With DFT-r2SCAN, we obtain for PbZn3S4 (P-43m) an average volume per atom of 23.1 Å3/atom. Calculations on SrPtGe3 (Fmm2) with MACE-MPA-0 (machine-learned potential) yield an average volume per atom of 21.2 Å3/atom. With DD-r2SCANH, we obtain for ordered CsZn₀.₅Mg₀.₅IBr₂ (I4/mmm, No. 139) a computed minimum direct band gap of 3.523 eV. Calculations on Cu2GeTe3 (Imm2) (-1% biaxial strain in the (010) plane) with PET-MAD-S 1.6 (machine-learned potential) yield an average volume per atom of 26.5 Å3/atom. Calculations on GaV₅ (Cmmm, No. 65) with DFT-r2SCAN (remark: without LO-TO splitting) yield a highest optical phonon frequency at Γ of 319 1/cm. With PBEsol+DMFT, we obtain for ZnRhCa (Imma, No. 74) a long-time d-shell moment in the paramagnet (maximum over sites) of 0.046 Bohr magnetons, a maximum instantaneous local moment of a d shell of 0.997 Bohr magnetons and a quasiparticle mass renormalization of 1.056. With DFT-PBEsol, we obtain for ordered InP₀.₈₇₅As₀.₁₂₅ (P3m1, No. 156) a hole effective mass (harmonic mean over directions) of 0.137 m_0, a modulus of rigidity (Hill average) of 30.97 GPa, a Young's modulus (Voigt–Reuss–Hill average) of 80.21 GPa, a C11 of 110.0 GPa and a C12 of 47.80 GPa. Calculations on Ga₂Pd₃Ba (P6/mmm, No. 191) with MACE-MPA-0 (machine-learned potential) yield a modulus of rigidity (Hill average) of 34.72 GPa, a Young's modulus (Voigt–Reuss–Hill average) of 90.22 GPa, a C11 of 110.3 GPa, a C12 of 40.11 GPa, a C13 of 62.51 GPa and a C33 of 137.0 GPa.